compound & symmetry & case & method & remark & mean electron effective mass [m_e] \\
\hline
Tl2HgSnS4 & C2 & - & GGA-PBEsol & doubtful & 0.39 \\
BSb & P42/mnm & - & TASK & - & 0.35 \\
NaSr2Pb2B3N6 & Fmmm & - & WC & - & 0.47 \\
F$_{7}$In$_{2}$K & #65 & - & r²SCAN & - & 0.49 \\
SSeW & #62 & nanosheet, 1-layer slab & r²SCAN & - & 0.31 \\
InGa4As5 & I-4m2 & - & r²SCAN & - & 0.04 \\
In3AlGa2P6 & Cm & - & vdW-DF-C09 & - & 0.11 \\
La2ZnPtO6 & P21/c & - & vdW-DF & doubtful & 1.27 \\
BrCdClFK & #6 & - & r²SCAN & - & 0.47 \\
CuOSSc & #129 & - & HISS & - & 0.49 \\
InAl2Ga3PAs5 & Cm & - & TPSS & - & 0.06 \\
ordered Hg$_{2}$NI$_{0.75}$Cl$_{0.25}$ & #164 & - & r²SCAN & - & 0.23 \\
α-sodium azide & - & - & BLYP+D3 & - & 0.99 \\
Br$_{6}$Ca$_{2}$Mn & #12 & nanosheet, 1-layer slab & r2SCAN+rVV10 & - & 1.40 \\
GaGeSbSe & #156 & - & HSE12 & doubtful: the result may owe much to the strain of another method's geometry & 0.16 \\
S$_{4}$Se$_{2}$Sn$_{3}$ & #12 & - & GLLB-SC & doubtful & 0.40 \\
Mo$_{3}$S$_{3}$SeTe$_{2}$ & #8 & nanosheet, 2L & vdW-DF3-opt1 & doubtful & 0.71 \\
SnO (tin monoxide) & #29 & - & r2SCAN+rVV10 & - & 0.49 \\
B$_{5}$GaN$_{6}$ & #189 & - & vdW-DF3-opt2 & - & 0.96 \\
BiNbO$_{4}$ (bismuth niobate) & #15 & - & r²SCAN & - & 1.17 \\
Rb3LuSc2Po6 & C2/m & - & r²SCAN & doubtful & 0.64 \\
S$_{4}$SnTe & #31 & nanosheet, 3L & TASK & doubtful & 0.35 \\
As$_{2}$STe$_{2}$ & #166 & nanosheet, 2L & r2SCAN+rVV10 & - & 0.09 \\
Mg$_{2}$OS$_{4}$Zn$_{3}$ & #5 & - & r2SCAN+D3(BJ)-ATM & - & 0.24 \\
CsLiPbSe$_{2}$ & #12 & - & r2SCAN+rVV10 & - & 0.44 \\
P$_{2}$S$_{3}$ (diphosphorus trisulfide) & #31 & - & r2SCAN+D3(BJ) & - & 1.32 \\
In3GaTeSe3 & Pm & sheet, 1 layer & HSE06+D3(BJ) & - & 0.18 \\
InAl2As3 & Cc & - & r2SCAN+D4 & doubtful & 0.11 \\
AlSc$_{3}$Se$_{4}$Te$_{2}$ & #5 & - & GGA-PBEsol & doubtful & 0.45 \\
ordered Hg$_{0.2}$Zn$_{0.5}$Cd$_{0.3}$S$_{0.2}$Te$_{0.8}$ & #1 & - & r²SCAN & - & 0.09 \\
BiInSb$_{2}$Se$_{6}$ & #8 & - & LDA & - & 0.21 \\
CoI$_{3}$ & #148 & nanosheet, 3L & TM & doubtful & 6.42 \\